DFT results

- trigonal AlScN2 in P3m1, #156: r2SCAN+SOC computed bandgap 3.71 eV
- cubic CdMg3Se4 in P-43m, #215: PBE0@PBE computed bandgap 3.67 eV
- AlPO4 in I-4: GW (G0W0@PBEsol) computed bandgap 9.02 eV; vs observed: AlPO4 (phase not stated): optical gap 8.1 eV
- Ba2NBr in R-3m: HSE06@PBE computed bandgap 2.07 eV
- tetragonal AlBN2 in P-4m2, #115, (001)-plane biaxial strain: +4.5%, cell clamped out of plane: DFT-LDA computed bandgap 2.77 eV
- tetragonal SnSiO4 in I41/amd, #141: GLLB-SC computed bandgap 4.77 eV
- 2H-SnS2 in P-3m1, -3% biaxial strain in the (0001) plane: PBE+D3 computed bandgap 1.29 eV; vs observed: unstrained SnS2 (CdI2 type, P-3m1): band gap 2.21 eV (single crystal, 300 K, indirect, allowed transitions, optical absorption)
- hexagonal GaN, (0001) in-plane biaxial strain of +1.5%: GW (G0W0@PBE) computed bandgap 2.88 eV; vs observed: unstrained GaN (wurtzite, P63mc): band gap 3.44 eV (300 K)